Simulation summary

Ti6SnO (space group P63/m), element: Sn by r²SCAN → range of the isomer shifts of ¹¹⁹Sn's sites 0.00 mm/s, quadrupole splitting of ¹¹⁹Sn 0.09 mm/s